Within PBEsol (partly with r2SCAN force constants) + T-matrix and Boltzmann transport, interstitial Co in zinc-blende GaAs (space group F-43m) (charge +1, 2 unpaired electrons, no free-carrier scattering, 1e20 defects/cm³, 300 K, relaxation-time approximation) (remark: the same calculation in r2SCAN missed its lab check on dopants that give free carriers; the defect's scattering is probably a little low; leaves out scattering by the defect's spin or reorientation) is found to have a frequency up to which the spectral thermal conductivity integrates to 50% of κ_lat of 1.3 THz and a MFP below which phonons contribute 50% of the lattice thermal conductivity of 210 nm.
The reaction B-C + HBr → B-Br + H-C of one molecule with one B-C bond in amorphous SiBCN containing 8 atomic percent hydrogen (modeled as Si28B24N54C8H10) (one site chosen for a low TS energy: bond length 1.63 Å, B under attack bound to 2 N and 1 C, departing C bound to 3 B and 1 Si at 99°, 117° and 120° from the bond) was studied in r2SCAN on r2SCAN+rVV10 geometries (remark: the same calculation in r2SCAN+rVV10 missed its lab check on reaction energies; the glass is a bond-switching model; this glass's gap and easiest reactions may be those of defects; the molecule splits at another bond first), where its energy change on reaction, starting from the free gas and the gas-free glass (negative when favoured) equals 1.39 eV.
Within r2SCAN+rVV10, the band of the bend of OH bonded to Hf and Zr (one mode per cell) at the reacting site after the step Zr-O-H* + Hf(NMe2)4 → Zr-O-Hf(NMe2)3* + HNMe2 (earlier: ZrCl4 binds at O-H and loses Cl as HCl, then H2O replaces the grafted group's Cl with OH, releasing HCl (three times)) on α-cristobalite SiO2(101) slab bearing 4.9 single silanols (≡Si-OH) per square nanometer of surface (A_cell = 1.6 nm²) (remark: the product may have lower forms) is found to have a contrib. of named motion to band of 71 %.
Within DFT (r2SCAN), a vacancy of N next to interstitial H in beta-Si3N4 (space group P63/m) (on the N site with 3 Si neighbours at a mean 1.73 Å, net spin 0 μB at charge 0 and 1 μB at charge -1, in a metastable form at charge -1) (remark: one charge is never the lowest (negative U); such energies were too low in their lab check) is found to have a classical (Franck-Condon) emission energy for radiative electron capture at charge 0 of 0.10 eV, a vertical excitation energy from the defect level to the CBM, initial charge state -1 of 1.68 eV, a vertical transition energy for radiative hole capture, initial charge state -1 of 3.31 eV and a vertical hole photoionization energy of the defect in charge state 0 of 4.88 eV.